formula  symmetry  functional  absorption cross section per unit volume of a small sphere in water from 400 to 700 nm [μm²/μm³]  absorption cross section per unit volume of a small sphere in water from 700 to 1350 nm [μm²/μm³]
VRu2Ir6  C2/m, monoclinic  DFT-r2SCAN  6.8  2.1
VRuRhGe  I-4m2, tetragonal  DFT-r2SCAN  6.9  3.3
Pd3Cu7  C2/m, monoclinic  DFT-r2SCAN  20  4.7
SrRh2Sb2  I4/mmm, tetragonal  DFT-r2SCAN  22  7.7
Ti2TaNi9  P4/mmm, tetragonal  DFT-r2SCAN  6.9  1.7
CaMg2Pt  Cmcm, orthorhombic  DFT-r2SCAN  32  4.9
Mg8Pt6Sb  R-3, rhombohedral  DFT-r2SCAN  22  5.0
La2PdSb2  P63mc, hexagonal  r2SCAN+rVV10  13  3.9
NiPdCuSn  F-43m, cubic  DFT-r2SCAN  27  7.1
Mg6Cu2In  Immm, orthorhombic  DFT-r2SCAN  8.9  1.9
Li6CdIn  Amm2, orthorhombic  DFT-r2SCAN  24  4.2
La3Rh2Ag2Si4  Immm, orthorhombic  DFT-r2SCAN  18  6.9
CaPd3Sb  Imma  DFT-r2SCAN  21  5.1
Ca2Pd2Ag  Immm, orthorhombic  DFT-r2SCAN  25  8.7
Ti2V2Ni  I4/mmm  DFT-r2SCAN  13  4.1
DyRhGe  Pnma, orthorhombic  DFT-r2SCAN  15  6.7